Computed values

Ti2CuAl (Pmmm, #47), neutral nitrogen interstitial, 32-atom cell, chemical potentials of the pure elements
functional: PBE
formation enthalpy: -2.41 eV

Nb2W2Se5Te3 (P3m1, #156), neutral vacant selenium site (site 3 of 5), 36-atom cell, chemical potentials of the pure elements
functional: TPSS
remark: doubtful: it includes the strain energy of another functional's geometry
formation enthalpy: 3.53 eV

GaAlNAs (R3m, #160), neutral vacant gallium site, 28-atom cell, chemical potentials of the pure elements
functional: MACE-MPA-0 (machine-learned potential)
formation enthalpy: 1.60 eV

Y2Sc3AlN6 (P3m1, #156), neutral yttrium-on-scandium antisite (site 3 of 3), 36-atom cell, chemical potentials of the pure elements
functional: RPBE
remark: doubtful: it includes the strain energy of another functional's geometry
formation enthalpy: 1.17 eV

CdZnS2 (P3m1), neutral S vacancy (next to 3 Cd and 1 Zn), 36-atom cell, from the pure elements
functional: PBE
formation enthalpy: 1.90 eV

Ti2HfCN2 (P3m1), neutral Hf vacancy, 24-atom cell, from the pure elements
functional: LDA
remark: doubtful: it includes the strain energy of another functional's geometry
formation enthalpy: 6.18 eV

CaF2 (I4/mmm, #139), neutral fluorine self-interstitial, +1.5% biaxial (001) strain, 24-atom supercell, Ca-rich conditions
functional: PBEsol
formation enthalpy: 6.96 eV

Na2NbSbO6 (R3, #146), neutral antimony-on-niobium antisite, 40-atom cell, chemical potentials of the pure elements
functional: MACE-MPA-0 (machine-learned potential)
formation enthalpy: 3.58 eV

Hg2ZnTe3 (C2, #5), neutral lithium interstitial, 24-atom cell, chemical potentials of the pure elements
functional: PBE+D3(BJ)
remark: doubtful: it includes the strain energy of another functional's geometry
formation enthalpy: -0.59 eV

α-Bi2SeO5 (Aem2), neutral O vacancy (site 5 of 6), 32-atom cell, from the pure elements
functional: PBEsol+D3
remark: doubtful: it includes the strain energy of another functional's geometry
formation enthalpy: 1.97 eV

Ga4C3 (R-3m, #166), neutral vacant carbon site (6-fold site), supercell of 28 atoms, under carbon-rich conditions
functional: PET-MAD-S 1.6 (machine-learned potential)
formation enthalpy: 0.13 eV

zincblende HfC (F-43m, #216), neutral hafnium self-interstitial, supercell of 32 atoms, under hafnium-rich conditions
functional: MACE-MPA-0 (machine-learned potential)
formation enthalpy: 0.69 eV

Cu3BiSe2O8Cl francisite, neutral vacant copper site (site 1 of 2), 30-atom cell, chemical potentials of the pure elements
functional: PBE+D3(BJ)
remark: doubtful
formation enthalpy: 1.85 eV

GeSi5 (Imm2, #44), neutral vacant germanium site, supercell of 30 atoms, under silicon-rich conditions
functional: PBEsol
formation enthalpy: 3.51 eV

Cd2HgS3 (P3m1, #156), neutral vacant sulfur site (next to 4 Cd), -1% biaxial strain in the (0001) plane (cubic {111}), 24-atom supercell, referenced to the pure elements
functional: PET-OMat-S (machine-learned potential)
formation enthalpy: 2.67 eV

Ge3Si3N8 (Cc), neutral Si-on-Ge antisite (site 2 of 3), 28-atom cell, from the pure elements
functional: optB88-vdW
remark: doubtful: it includes the strain energy of another functional's geometry
formation enthalpy: -2.54 eV

Hf2Ga (I4/mcm, #140), neutral gallium-on-hafnium antisite, supercell of 24 atoms, under hafnium-rich conditions
functional: PBE
formation enthalpy: 1.84 eV

NaFeO2 (C2/m), neutral Fe vacancy, 32-atom cell, from the pure elements
functional: SCAN
remark: doubtful: it includes the strain energy of another functional's geometry
formation enthalpy: 5.00 eV

In2TeSe (Pmn21, #31), neutral selenium-on-tellurium antisite (site 1 of 2), 32-atom cell, chemical potentials of the pure elements
functional: r²SCAN+D3(BJ)
formation enthalpy: -0.39 eV

TaNbN2 (P-6m2, #187), neutral boron interstitial, 36-atom cell, chemical potentials of the pure elements
functional: vdW-DF2
remark: doubtful: it includes the strain energy of another functional's geometry
formation enthalpy: 6.55 eV

InSbSeTe2 (Cm, #8), neutral vacant antimony site (site 1 of 2), 30-atom cell, chemical potentials of the pure elements
functional: PBE+D3(BJ)
formation enthalpy: 1.99 eV

SnSi2Ge3 (P3m1), neutral Ge-on-Sn antisite (site 1 of 2), 48-atom cell, from the pure elements
functional: PET-OMat-S (machine-learned potential)
formation enthalpy: -0.31 eV

In6PAs5 (Cm, #8), neutral vacant arsenic site (site 5 of 5), 36-atom cell, chemical potentials of the pure elements
functional: r2SCAN
formation enthalpy: 2.92 eV

In2AlPSb2 (P3m1, #156), neutral vacant indium site (next to 1 P and 3 Sb), 24-atom cell, chemical potentials of the pure elements
functional: PBEsol
remark: doubtful
formation enthalpy: 1.67 eV

6H-SiC, neutral oxygen interstitial, supercell of 48 atoms, under silicon-rich conditions
functional: SevenNet-l3i5 (machine-learned potential)
formation enthalpy: 0.33 eV

Ga3AlAs3Sb (Pm, #6), neutral antimony self-interstitial, 32-atom cell, chemical potentials of the pure elements
functional: LDA
remark: doubtful: it includes the strain energy of another functional's geometry
formation enthalpy: 2.81 eV

Cd4Hg2SSe5 (P3m1, #156), neutral selenium-on-mercury antisite (next to 1 S and 3 Se), 36-atom cell, chemical potentials of the pure elements
functional: PBE
formation enthalpy: 1.59 eV

PbF2 (R-3m, #166), neutral vacant lead site, -3% biaxial (111) strain, 24-atom supercell, Pb-rich conditions
functional: r2SCAN
remark: doubtful: it includes the strain energy of another functional's geometry
formation enthalpy: 5.28 eV

YScN2 (P3m1, #156), neutral nitrogen self-interstitial, 36-atom cell, chemical potentials of the pure elements
functional: PBEsol
formation enthalpy: 2.40 eV

CeZrO2S2 (R3m), neutral S vacancy (next to 3 Ce), 24-atom cell, from the pure elements
functional: PBE+D3(BJ)
formation enthalpy: 2.25 eV

Cu (Fm-3m), neutral N interstitial, 27-atom cell, from the pure elements
functional: PET-MAD-S 1.6 (machine-learned potential)
formation enthalpy: 2.00 eV

zincblende SnGe, neutral fluorine interstitial, supercell of 32 atoms, under tin-rich conditions
functional: PBEsol
remark: doubtful: it includes the strain energy of another functional's geometry
formation enthalpy: -2.13 eV